Calculated properties

Calculations on Al4Ga4Te3SeS4 [P3m1] (-3% strain applied along the [11-20] axis) with rev-vdW-DF2 yield a mean atomic volume of 25.2 Å³ per atom.
Calculations on Zr2B3 [Cmcm] (+1% uniaxial strain along [001]) with HISS yield a mean atomic volume of 11.5 Å³ per atom.
Calculations on Al3NiRu2 [P4/mmm] with MS-B86bl yield a mean atomic volume of 12.9 Å³ per atom.
Calculations on Pt3O8 [R-3] (+1% biaxial strain in the (0001) plane) with DFT-PBEsol yield a mean atomic volume of 10.7 Å³ per atom.